Computed values

## NbNi3 (space group Pmmn), (100) surface, 4.2 Å film
r2SCAN+rVV10 results
DOS near EF (about ±0.2 eV): 0.801 states/eV per atom

## AuCu5, (001) film, about 13 Å thick ({111} on the underlying cubic axes)
DFT (LDA) results
DOS near EF (about ±0.2 eV): 0.303 states/eV per atom

## MnCoB4 (space group Pmm2, #25)
DFT (r2SCAN) results
DOS near EF (about ±0.2 eV): 0.245 states/eV per atom

## Nb2Cr2CN (space group P4mm, #99), (110) surface, 4.3 Å film
DFT (PBE) results
remark: doubtful
DOS near EF (about ±0.2 eV): 0.556 states/eV per atom

## CoNi4Si10 (space group C2/m), (001) surface, 8.1 Å film
vdW-DF2 results
DOS near EF (about ±0.2 eV): 0.445 states/eV per atom

## rutile OsO2, (100) surface, 4.5 Å film
DFT (PBEsol) results
DOS near EF (about ±0.2 eV): 0.891 states/eV per atom

## PdCuSn2 (space group Pnnm), (010) surface, 14.1 Å film
DFT (PBEsol) results
remark: doubtful
DOS near EF (about ±0.2 eV): 0.482 states/eV per atom

## NiFe (space group C2/m), (100) surface, 16.2 Å film
DFT (PBEsol) results
DOS near EF (about ±0.2 eV): 0.968 states/eV per atom
spin polarization around the Fermi energy: -61.82 %
largest local spin magnetic moment μ_spin: 2.749 Bohr magnetons